First-principles data

DFT (r2SCAN) run on RuAgSn₄ (Fmmm, no. 69) finished: DOS near EF (about ±0.4 eV) = 0.356 states/eV per atom